## p(2×2) asymmetric-dimer model of clean Si(100), one impact of a neutral 50 eV Ne atom, perpendicular impact, aimed 1.79 Å laterally from a surface Si at the very top and 0.84 Å from a deeper Si 1.4 Å beneath the top, 0 K slab, at the instant of greatest force on the projectile
RPBE on r²SCAN geometries results
remark: not checked against measurements; one trajectory, not a mean
P.E. w.r.t. the resting slab and a non-interacting projectile: 15.32 eV